Computed values

1. CaMn$_{3}$Br$_{8}$ (R-3m, rhombohedral): r²SCAN+U+rVV10 average Bader volume per Ca atom 13.1 Å^3, average Bader volume per Mn atom 12.4 Å^3, average Bader volume per Br atom 35.8 Å^3
2. Sr$_{2}$La$_{3}$CoFe$_{4}$O$_{15}$ (R3m, rhombohedral): r²SCAN+U ρ 6.41 g cm⁻³
3. U$_{5}$Ge$_{4}$ (P6$_{3}$/mcm, hexagonal): DFT (r2SCAN) free-carrier plasma frequency 1.58 eV, rms band velocity at the Fermi level 1.66 ×10⁵ m/s, product of electrical resistivity ρ and carrier mean free path λ 43.2 ×10⁻¹⁶ Ω m², ω$_{p}$,min 1.11 eV, maximum plasma frequency 2.23 eV, best-axis ρλ 29.1 ×10⁻¹⁶ Ω m²
4. CaAg2Al5 (Immm): DFT (r2SCAN) imaginary part of the interband dielectric function at 0.5 eV 29, imaginary part of the interband dielectric function at 0.75 eV 23, imaginary part of the interband dielectric function at 1 eV 20, imaginary part of the interband dielectric function at 1.25 eV 23, imaginary part of the interband dielectric function at 1.5 eV 31, imaginary part of the interband dielectric function at 2 eV 31